Calculated properties

Calculations on an H atom (neighbours In at 1.89 Å (which has 5 O), In at 1.93 Å (5 O), In at 2.31 Å (5 O); nearest O at 2.53 and 2.57 Å) at an O vacancy with one H 3.7 Å away (charge +1; as H on metal; the missing O was bonded to 3 In and 1 Zn; the metals nearest to the vacant site are Zn at 1.6 Å, In at 2.1 Å, In at 2.6 Å, Zn at 3.0 Å and In at 3.0 Å) in amorphous In-Ga-Zn oxide (In:Ga:Zn = 5:1:3) with r²SCAN (remark: such values missed their lab check, which had only other elements; a learned potential made the glass) yield a quadrupole coupling C_Q of ²H of 0.038 MHz and a field-gradient asymmetry η of 0.51.
Calculations on an H atom (of a hydroxyl; nearest O at 0.974 and 2.10 Å; its O has Zn at 2.16 Å (which has 4 O), Zn at 2.19 Å (4 O), Zn at 2.19 Å (4 O)) at interstitial H (charge -1; as a hydroxyl; nearest metals Zn at 2.3 Å, Zn at 2.5 Å, Zn at 2.8 Å, Zn at 3.0 Å and Zn at 3.4 Å) in amorphous Ga-Zn oxide (Ga:Zn = 1:5) with LAK on r2SCAN geometries (remark: such values missed their lab check, which had only other elements; a learned potential made the glass; metals trap two of the electrons, and in HSE06 such forms are almost never as stable as charge +1; includes a lasting rearrangement of the glass) yield a quadrupole coupling C_Q of ²H of 0.278 MHz and a field-gradient asymmetry η of 0.02.
With LAK on r2SCAN geometries, we obtain for an H atom (neighbours In at 1.84 Å (which has 5 O), In at 2.00 Å (4 O); nearest O at 2.65 and 2.71 Å) at an O vacancy holding two H (charge 0; as two H on metals; the missing O was bonded to 2 In and 2 Zn; nearest metals Zn at 1.9 Å, In at 2.4 Å, Zn at 2.6 Å, In at 2.8 Å and Zn at 3.0 Å) in amorphous In-Zn oxide (In:Zn = 1:2) (remark: such values missed their lab check, which had only other elements; a learned potential made the glass) a quadrupole coupling C_Q of ²H of 0.066 MHz and a field-gradient asymmetry η of 0.12.
With HSE06 on r2SCAN geometries, we obtain for an H atom (of a hydroxyl; nearest O at 0.974 and 2.16 Å; its O has Zn at 1.96 Å (which has 5 O), Zn at 2.03 Å (4 O), In at 2.56 Å (4 O)) at interstitial H (charge -1; as a hydroxyl; nearest metals Zn at 2.4 Å, Zn at 2.4 Å, Zn at 2.4 Å, Ga at 2.6 Å and In at 2.7 Å) in amorphous mixed oxide of indium, gallium and zinc in the atomic proportions 1:3:2 (remark: such values missed their lab check, which had only other elements; a learned potential made the glass; metals trap two of the electrons, and in HSE06 such forms are almost never as stable as charge +1; includes a lasting rearrangement of the glass) a quadrupole coupling C_Q of ²H of 0.268 MHz and a field-gradient asymmetry η of 0.03.
Calculations on an H atom (neighbours Zn at 1.61 Å (which has 3 O), Zn at 1.80 Å (3 O); nearest O at 2.65 and 2.66 Å) at an O vacancy holding one H (charge -1; as H on metal; the missing O was bonded to 2 In and 2 Zn; nearest metals Zn at 1.5 Å, In at 1.7 Å, Zn at 2.1 Å, In at 2.5 Å and In at 3.5 Å) in amorphous mixed oxide of indium, gallium and zinc in the atomic proportions 2:1:3 with HSE06 on r2SCAN geometries (remark: such values missed their lab check, which had only other elements; a learned potential made the glass; it may ionize in a larger cell; metals trap two of the electrons, and in HSE06 such forms are almost never as stable as charge +1) yield a quadrupole coupling C_Q of ²H of 0.056 MHz and a field-gradient asymmetry η of 0.53.
With r²SCAN, we obtain for an H atom (of a hydroxyl; nearest O at 0.977 and 1.81 Å; its O has Ga at 1.91 Å (which has 5 O), Zn at 1.91 Å (4 O)) at interstitial H (charge -1; as a hydroxyl; nearest metals Ga at 2.3 Å, Zn at 2.4 Å, Ga at 2.6 Å, Ga at 3.1 Å and Zn at 3.2 Å) in non-crystalline Ga-Zn oxide of metal composition Ga:Zn = 5:1 (remark: such values missed their lab check, which had only other elements; a learned potential made the glass; metals trap two of the electrons) a quadrupole coupling C_Q of ²H of 0.252 MHz and a field-gradient asymmetry η of 0.13.
Calculations on an H atom (of a hydroxyl; nearest O at 1.006 and 1.54 Å; its O has Ga at 1.83 Å (which has 4 O), Ga at 1.94 Å (4 O)) at interstitial H (charge +1; as a hydroxyl; nearest metals Ga at 2.3 Å, Ga at 2.4 Å, Ga at 2.4 Å, Ga at 2.5 Å and Ga at 2.9 Å) in Ga₂O₃ in the amorphous phase with HSE06 on r2SCAN geometries (remark: such values missed their lab check, which had only other elements; a learned potential made the glass) yield a quadrupole coupling C_Q of ²H of 0.169 MHz and a field-gradient asymmetry η of 0.19.
Calculations on an H atom (neighbours Ga at 1.61 Å (which has 3 O), Zn at 1.86 Å (4 O); nearest O at 2.78 and 2.83 Å) at an O vacancy holding one H (charge +1; as H on metal; the missing O was bonded to 2 Ga and 1 Zn; nearest metals Ga at 1.7 Å, Zn at 2.1 Å, Ga at 2.8 Å, Zn at 2.9 Å and In at 3.4 Å) in amorphous mixed oxide of indium, gallium and zinc in the atomic proportions 2:1:2 with HSE06 on r2SCAN geometries (remark: such values missed their lab check, which had only other elements; a learned potential made the glass; includes a lasting rearrangement of the glass) yield a quadrupole coupling C_Q of ²H of 0.079 MHz and a field-gradient asymmetry η of 0.13.